{"compound": "Ba3 Ca1 Si2", "space_group": "Ibam, #72", "system": "La_Ca defect", "method": "r2SCAN with HSE06 band edges", "remark": "further charges may be stable", "(+/0) CTL above the VBM [eV]": 0.34, "(+/0) CTL below the CBM [eV]": 0.00}
{"compound": "(2 1 0) B1 CaSe surface", "system": "outermost layer a half-occupied layer of CaSe, subsurface CaSe", "method": "r2SCAN+rVV10", "Ca surface-atom displacement along the outward normal, referenced to the slab center [Å]": -0.13, "Se surface-atom displacement along the outward normal, referenced to the slab center [Å]": 0.07}
{"compound": "(1 0 1) Ni2 Si2 Th1 surface", "space_group": "I4/mmm, #139", "system": "outermost layer Si, subsurface Ni", "method": "DFT (r2SCAN)", "WF [eV]": 4.75}
{"compound": "(2 0 -1) Ag2 Al2 Se3 Te1 surface", "space_group": "C2, #5", "system": "outermost layer Se, subsurface Al, from the bulk band edges", "method": "hybrid DFT (HSE06)", "electron affinity (EA) [eV]": 4.03}